MACE-MPA-0 (machine-learned potential) run on AgInSn (space group P2/m) finished: E_form = 0.0 eV/atom
r2SCAN-L run on triclinic NbReS₄ (space group P-1), Ta_Nb center, 1 of 6 replaced (remark: doubtful: it includes the strain energy of another functional's geometry) finished: ΔE_sub = -0.1 eV
PET-OMat-S (machine-learned potential) run on BaZnTiSe4 (space group P4/nbm) finished: lowest zone-centre optic mode frequency (negative when imaginary) = 24.60 cm^-1
r2SCAN+D3(BJ)+SOC run on hexagonal IrB₃ (space group P-6m2) finished: E_form = 0.0 eV/atom
DFT-r2SCAN run on tetragonal MgRh₂PdB (space group P4/mmm) finished: density of states within about 0.4 eV of the Fermi energy = 0.737 states/eV per atom
DFT-HSE06 run on rhombohedral MgCd₃ZnTe₅ (space group R3m), (11-20) face, d_slab = 4.5 Å finished: ionization potential (IP) = 6.0 eV
r2SCAN+D3(BJ) run on orthorhombic MgCdZnSe₃ (space group Imm2), (010) face, d_slab = 6.2 Å finished: conduction band minimum below the vacuum level = 3.6 eV
DFT-r2SCAN run on tetragonal Na₂CdGeO₄ (space group I-4) finished: θ_D from elastic constants = 309.3 K